Simulation summary

| Compound | Space group | Method | Lowest Γ-point phonon frequency excluding acoustic modes (imaginary reported as negative) [cm⁻¹] |
|---|---|---|---|
| CuInSn | P2/m | DFT (PBEsol) | 38.18 |